When a (112̄0)-oriented hexagonal AlHfN₂F surface (space group P6̄m2) (6.6-Å-thick slab) is calculated with PBE, the VBM depth below vacuum is 4.45 eV.